Mo2FeNi [P4/mmm] by r2SCAN meta-GGA -> average Bader charge of Mo 0.32 e, average Bader charge of Fe -0.06 e, average Bader charge of Ni -0.57 e
triclinic SrAgF6 [P-1] by r2SCAN meta-GGA -> energy above the ground-state hull 0.0 meV per atom, cohesive energy Ec 3.46 eV per atom, crystal density 4.93 g cm⁻³